Calculated properties

With DFT (r2SCAN), we obtain for the (010) surface of WMo (space group Cmmm) (6.7 Å film) (remark: doubtful) a DOS within ~0.2 eV of EF of 0.993 states/eV per atom. Calculations on L12 MnZn3 (space group Pm-3m) with DFT (PBE) (remark: not the ground state) yield a DOS within ~0.2 eV of EF of 0.576 states/eV per atom, a mean Fermi velocity ⟨vF⟩ of 4.959 10⁵ m/s, a spin polarisation in the vicinity of the Fermi level of -30.26 % and a largest single-site spin moment (m_max) of 2.897 μ_B. As measured, MnZn3 (α) has an ordered moment of 2.5 μB (for Mn, neutron diffraction). With DFT (PBEsol), we obtain for a tetragonal ordered In0.5Ga0.5Se(110) slab (space group P4/mmm) (8.5 Å film) a DOS within ~0.2 eV of EF of 0.422 states/eV per atom. Calculations on a monoclinic ZrTi5N6(100) slab (space group C2/m) (19.2 Å film) with DFT-LDA yield a DOS within ~0.2 eV of EF of 0.430 states/eV per atom. With DFT (PBE), we obtain for a tetragonal HfCo2Si(110) slab (space group P4/mmm) (3.9 Å film) a DOS within ~0.2 eV of EF of 1.230 states/eV per atom. With r2SCAN+SOC, we obtain for an orthorhombic ordered Ni2Ge0.5Si0.5(100) slab (space group Pmn21) (5.6 Å film) a DOS within ~0.2 eV of EF of 0.609 states/eV per atom. With DFT (PBE), we obtain for a tetragonal LaFePtSi2(100) slab (space group I-4m2) (8.2 Å film) (remark: doubtful) a DOS within ~0.2 eV of EF of 0.805 states/eV per atom. Calculations on a CsCl-type MnRh(110) slab (8.5 Å film) with DFT (PBEsol) yield a DOS within ~0.2 eV of EF of 1.067 states/eV per atom, a spin polarisation in the vicinity of the Fermi level of 39.32 % and a largest single-site spin moment (m_max) of 3.710 μ_B. With DFT (PBEsol), we obtain for a monoclinic W6Mo(110) slab (space group C2/m) (4.3 Å film) a DOS within ~0.2 eV of EF of 0.963 states/eV per atom. Calculations on Li2ZnGe (space group F-43m) with DFT (PBEsol) (remark: doubtful) yield a DOS within ~0.2 eV of EF of 0.031 states/eV per atom. Calculations on a cubic TaNiSi(110) slab (space group F-43m) (4.0 Å film) with WC yield a DOS within ~0.2 eV of EF of 1.379 states/eV per atom. Calculations on a hexagonal nickel monoantimonide(10-10) slab (3.4 Å film) with DFT-LDA yield a DOS within ~0.2 eV of EF of 1.113 states/eV per atom.